Sn2GeSi (space group R3m), Sb substituting for Sn (next to 1 Ge and 3 Si), 6.25% Sb by PBEsol -> electronic density of states near the Fermi level (within about 0.4 eV) 0.186 states/eV per atom
Ni2CoRuSi8 (space group Cmmm), Ag_Ni, substituted fraction x = 1/4 by PBE -> electronic density of states near the Fermi level (within about 0.4 eV) 0.251 states/eV per atom
Rh3LaB2 (space group P6/mmm) by r2SCAN+SOC -> electronic density of states near the Fermi level (within about 0.4 eV) 0.421 states/eV per atom
ordered W0.5Mo0.5Si2 (space group Cmme) by PBEsol -> electronic density of states near the Fermi level (within about 0.4 eV) 0.120 states/eV per atom, GH 195.3 GPa, Young's modulus (Voigt–Reuss–Hill average) 455.1 GPa, Poisson's ratio (Hill) 0.165, vL (polycrystal) 7.735 km s⁻¹, shear sound speed (polycrystalline) 4.898 km s⁻¹
Ta4HfC5 (space group R-3m) by r2SCAN+rVV10 -> electronic density of states near the Fermi level (within about 0.4 eV) 0.268 states/eV per atom
In2NAs (space group R3m), neutral As vacancy, 52-atom cell by r²SCAN -> electronic density of states near the Fermi level (within about 0.4 eV) 0.128 states/eV per atom
WC-type NbN (space group P-6m2) by PBE -> electronic density of states near the Fermi level (within about 0.4 eV) 0.128 states/eV per atom
1T-NiTe2, neutral Ni_Te, calculated in a cell of 27 atoms by PW91 -> electronic density of states near the Fermi level (within about 0.4 eV) 0.541 states/eV per atom